r²SCAN gives CaKBO3 (C2/m) an energy above hull (E_hull) of 155 meV per atom, a cohesive energy per atom of 5.56 eV per atom and a theoretical density of 2.62 g/cm3.
r²SCAN predicts that Sc3RhGa3 (C2/m) has a real part of the dielectric function at 633 nm of -1.3 and an imaginary dielectric function ε_2(633 nm) of 16.
r²SCAN+rVV10 predicts that Y8CN3 (R-3m) (remark: metallic, and in good metals electrons carry most of the heat) has a bulk/shear modulus ratio of 2.82, a v_l of 4.83 km/s, a speed of sound (transverse waves) of 2.37 km/s, a Debye velocity of 2.66 km/s, a Debye temperature of 285 K and a minimum phonon thermal conductivity of 0.69 W m-1 K-1.
r²SCAN gives Pd8SnSb2 (Cm) a D(E_F) of 0.37 per eV per atom.
r²SCAN gives WSr2N3 (P-1) an elastic tensor component C45 of -2.6 GPa, an elastic tensor component C46 of -3.1 GPa and an elastic tensor component C56 of -5.9 GPa.
r²SCAN gives AgPd6Ca5 (Immm) an average volume of calcium atoms by Bader partitioning of 13.0 Å³, an average volume of palladium atoms by Bader partitioning of 26.3 Å³ and an average volume of silver atoms by Bader partitioning of 20.1 Å³.
r²SCAN gives the 119Sn Mössbauer spectrum of NbV2Sn (P4/mmm) a chemical isomer shift of tin relative to SnO2 or CaSnO3 of 1.42 mm/s, a Mössbauer quadrupole splitting of tin of -0.60 mm/s, an electric field gradient (EFG) V_zz at tin nuclei of 7.22 ×10²¹ V/m² and an asymmetry parameter of the electric field gradient at Sn of 0.00.
r²SCAN predicts that InRhHf2 (P4/mmm) has a free-carrier plasma energy without interband screening of 3.71 eV, an energy of the lowest plasmon mode of 12.12 eV, a solar energy absorption of an opaque layer of 46 %, a visible light transmittance of a 10 nm film of 24 %, an energy width ΔE of the hyperbolic window of 0.00 eV and a mean interband ε″ (800–2500 nm) of 32.
r²SCAN gives PbZn5Nd2 (Cmcm) an occupation n_6p per Pb atom of 3.4 and a centre of gravity of the occupied Pb 6p states with respect to the Fermi energy of -2.15 eV.
r²SCAN with spin–orbit coupling predicts that CaNa2AsF (P4/mmm) has a valence-band spin splitting of 0.00 meV, a valence-band linear Rashba/Dresselhaus spin-splitting coefficient of 0.00 eV Å, a spin-splitting energy ΔE (CB) of 0.00 meV and a CB spin-splitting coefficient α of 0.00 eV Å.
r²SCAN predicts that Rh6ScSb4 (P-6m2) has an electric field gradient (EFG) V_zz at scandium nuclei of -1.45 ×10²¹ V/m², an asymmetry parameter of the electric field gradient at Sc of 0.00, a Sc quadrupolar coupling constant C_Q (absolute value) of 7.73 MHz and a highest Sc NQR frequency of 1.66 MHz.
r²SCAN predicts that PdCo2Y4 (Cm) has an average net Bader charge per Y atom of 1.38 e, an average net Bader charge per Co atom of -1.80 e and an average net Bader charge per Pd atom of -1.94 e.
r²SCAN predicts that Ca2LaGe4 (Immm) (remark: metallic, and in good metals electrons carry most of the heat) has a bulk/shear modulus ratio of 1.49, a v_l of 4.68 km/s, a speed of sound (transverse waves) of 2.78 km/s, a Debye velocity of 3.08 km/s, a Debye temperature of 317 K and a minimum phonon thermal conductivity of 0.68 W m-1 K-1.
r²SCAN gives BaSc4Zn5 (P4/mmm) a ħω_p of 3.63 eV, an RMS Fermi velocity of 3.87 ×10⁵ m/s, a λ × ρ_0 of 15.7 ×10⁻¹⁶ Ω m², a lowest plasma frequency ω_p of 2.42 eV, a highest plasma frequency ω_p in any direction of 4.10 eV and a resistivity–mean free path product along the best axis of 12.2 ×10⁻¹⁶ Ω m².
r²SCAN+U+rVV10 predicts that RhFeKCl6 (P312) has an atomic volume of 25.7 A^3/atom.
r²SCAN+U gives Ni2CoNpO8 (Cmmm) a size of the spin moment per nickel atom with spin-orbit interaction included of 1.52 Bohr magnetons, a size of the spin moment per cobalt atom with spin-orbit interaction included of 0.49 Bohr magnetons, a size of the spin moment per neptunium atom with spin-orbit interaction included of 0.19 Bohr magnetons and a total spin moment M_spin with spin–orbit coupling (SOC) of 4.40 μB per formula unit.